{"compound": "surface step CCCHCHCHCC* + O* → CCCHCCHCC* + OH* on the (10-15) face of ruthenium", "method": "rev-vdW-DF2", "d_TS(C-H), breaking bond [Å]": 1.47, "TS H···O distance (bond formation) [Å]": 1.18, "magnitude of the imaginary vibrational wavenumber at the saddle point, slab kept rigid [cm^-1]": 1322, "net Bader charge of the adsorbate at the transition state [e]": -2.29, "ZPE correction to the forward barrier [eV]": -0.24}
{"compound": "CH_ads → C_ads + H_ads on Rh(111) (I precoverage = 6.0 nm⁻²)", "system": "1.01 nm² cell", "method": "rev-vdW-DF2", "d_TS(C-H), breaking bond [Å]": 1.65, "magnitude of the imaginary vibrational wavenumber at the saddle point, slab kept rigid [cm^-1]": 806, "net Bader charge of the adsorbate at the transition state [e]": -0.32, "ZPE correction to the forward barrier [eV]": -0.14}
{"compound": "CH2(a) → CH(a) + H(a) on the Co(0001) facet", "method": "rev-vdW-DF2", "d_TS(C-H), breaking bond [Å]": 1.58, "magnitude of the imaginary vibrational wavenumber at the saddle point, slab kept rigid [cm^-1]": 729, "net Bader charge of the adsorbate at the transition state [e]": -0.51, "ZPE correction to the forward barrier [eV]": -0.08}
{"compound": "surface reaction cyclo[CH(CH2CH3)CH2CH2CH2CH2](ads) → cyclo[C(CH2CH3)CH2CH2CH2CH2](ads) + H(ads) on Ni(111)", "method": "rev-vdW-DF2", "d_TS(C-H), breaking bond [Å]": 1.65, "magnitude of the imaginary vibrational wavenumber at the saddle point, slab kept rigid [cm^-1]": 817, "net Bader charge of the adsorbate at the transition state [e]": -0.10, "ZPE correction to the forward barrier [eV]": -0.18}
{"compound": "reaction Mo((CH3)3CN)2(N(CH3)2)2* → Mo((CH3)3CN)2(CH3NCH2)(N(CH3)2)* + H* on Mo(110) precovered with 4.6 NH per nm²", "system": "1.75 nm² cell", "method": "rev-vdW-DF2", "d_TS(C-H), breaking bond [Å]": 1.60, "magnitude of the imaginary vibrational wavenumber at the saddle point, slab kept rigid [cm^-1]": 918, "net Bader charge of the adsorbate at the transition state [e]": -1.92, "ZPE correction to the forward barrier [eV]": -0.17}
{"compound": "elementary step N(CH3)2* + * → CH3NCH2* + H* on Mo3Si(110) with Si termination", "method": "rev-vdW-DF2", "d_TS(C-H), breaking bond [Å]": 1.56, "magnitude of the imaginary vibrational wavenumber at the saddle point, slab kept rigid [cm^-1]": 1011, "net Bader charge of the adsorbate at the transition state [e]": -0.97, "ZPE correction to the forward barrier [eV]": -0.16}
{"compound": "surface step CH3C(O)CHC(O)CHO* + O* → CH3C(O)CHC(O)CO* + OH* on the (111) face of copper", "method": "rev-vdW-DF2", "remark": "the barrier may be too low, as DFT didn't follow the whole path", "d_TS(C-H), breaking bond [Å]": 1.50, "TS H···O distance (bond formation) [Å]": 1.12, "magnitude of the imaginary vibrational wavenumber at the saddle point, slab kept rigid [cm^-1]": 558, "net Bader charge of the adsorbate at the transition state [e]": -1.49, "ZPE correction to the forward barrier [eV]": -0.15}
{"compound": "the reaction CH3C(CH2)CH3* → CH3C(CH2)CH2* + H* on Al-terminated θ-CuAl2(001)", "method": "rev-vdW-DF2", "d_TS(C-H), breaking bond [Å]": 1.62, "magnitude of the imaginary vibrational wavenumber at the saddle point, slab kept rigid [cm^-1]": 629, "net Bader charge of the adsorbate at the transition state [e]": -0.97, "ZPE correction to the forward barrier [eV]": -0.16}
{"compound": "the reaction cyclo[CCCH2CH2CHCHCHCH2]* → cyclo[CCCH2CHCHCHCHCH2]* + H* on Al/Ir-terminated IrAl(110)", "method": "rev-vdW-DF2", "d_TS(C-H), breaking bond [Å]": 1.52, "magnitude of the imaginary vibrational wavenumber at the saddle point, slab kept rigid [cm^-1]": 428, "net Bader charge of the adsorbate at the transition state [e]": -0.98, "ZPE correction to the forward barrier [eV]": -0.16}
{"compound": "CH2CH(a) → CH2C(a) + H(a) on the W(110) facet", "method": "rev-vdW-DF2", "d_TS(C-H), breaking bond [Å]": 1.68, "magnitude of the imaginary vibrational wavenumber at the saddle point, slab kept rigid [cm^-1]": 823, "net Bader charge of the adsorbate at the transition state [e]": -1.09, "ZPE correction to the forward barrier [eV]": -0.09}
{"compound": "the reaction Ru(tmm)(CO)3* → Ru(CH2C(CH)CH2)(CO)3* + H* on Al-terminated RuAl(100)", "system": "tmm: trimethylenemethane", "method": "rev-vdW-DF2", "d_TS(C-H), breaking bond [Å]": 1.41, "magnitude of the imaginary vibrational wavenumber at the saddle point, slab kept rigid [cm^-1]": 1092, "net Bader charge of the adsorbate at the transition state [e]": -2.36, "ZPE correction to the forward barrier [eV]": -0.20}
{"compound": "CH3CH2CH(a) → CH3CH2C(a) + H(a) on the Ir(111) facet", "method": "rev-vdW-DF2", "remark": "the saddle is mainly another motion than the bond's breaking", "d_TS(C-H), breaking bond [Å]": 1.13, "magnitude of the imaginary vibrational wavenumber at the saddle point, slab kept rigid [cm^-1]": 45, "net Bader charge of the adsorbate at the transition state [e]": -0.15, "ZPE correction to the forward barrier [eV]": 0.00}